r2SCAN run on tetragonal intermetallic HfRhAu2 (space group P4/nmm) finished: wavelength of the reflectance dip = 620 nm, R_min at the reflectivity dip = 45 %
r2SCAN run on LaIrGe2 (space group Immm) finished: wavelength of the reflectance dip = 580 nm, R_min at the reflectivity dip = 41 %
r2SCAN run on cubic intermetallic YAu3 (space group Pm-3n) finished: wavelength of the reflectance dip = 510 nm, R_min at the reflectivity dip = 51 %
r2SCAN run on ScHfPt4In2 (space group P-6m2) finished: wavelength of the reflectance dip = 530 nm, R_min at the reflectivity dip = 37 %
r2SCAN run on orthorhombic calcium indium germanide (Ca2InGe) (space group Amm2) finished: wavelength of the reflectance dip = 530 nm, R_min at the reflectivity dip = 42 %
r2SCAN run on orthorhombic intermetallic Ba3Au2Al9 (space group Immm) finished: wavelength of the reflectance dip = 720 nm, R_min at the reflectivity dip = 53 %
r2SCAN+U+rVV10 run on cubic potassium nickel bromide (K2NiBr6) (space group Fm-3m) finished: wavelength of the reflectance dip = 700 nm, R_min at the reflectivity dip = 2 %
r2SCAN run on orthorhombic dysprosium iridium telluride (Dy7Ir2Te2) (space group Imm2) finished: wavelength of the reflectance dip = 480 nm, R_min at the reflectivity dip = 35 %
r2SCAN run on tetragonal intermetallic La2ScAg2 (space group P4/mbm) finished: wavelength of the reflectance dip = 430 nm, R_min at the reflectivity dip = 42 %
r2SCAN+rVV10 run on Cs3Bi2 (space group C2/c) finished: wavelength of the reflectance dip = 740 nm, R_min at the reflectivity dip = 18 %
r2SCAN run on orthorhombic lanthanum magnesium silicide (La3Mg4Si4) (space group Immm) finished: wavelength of the reflectance dip = 620 nm, R_min at the reflectivity dip = 42 %
r2SCAN run on orthorhombic calcium platinum phosphide (Ca3Pt2P3) (space group Cmcm) finished: wavelength of the reflectance dip = 610 nm, R_min at the reflectivity dip = 34 %
r2SCAN run on tetragonal intermetallic Rh2GaAl (space group P4/mmm) finished: wavelength of the reflectance dip = 550 nm, R_min at the reflectivity dip = 41 %
r2SCAN run on Sc2ZrSnC (space group P4/mmm) finished: wavelength of the reflectance dip = 560 nm, R_min at the reflectivity dip = 42 %
r2SCAN run on rhombohedral intermetallic AgAl6 (space group R-3) finished: wavelength of the reflectance dip = 650 nm, R_min at the reflectivity dip = 80 %
r2SCAN run on hexagonal intermetallic DyCuCd (space group P-62m) finished: wavelength of the reflectance dip = 630 nm, R_min at the reflectivity dip = 47 %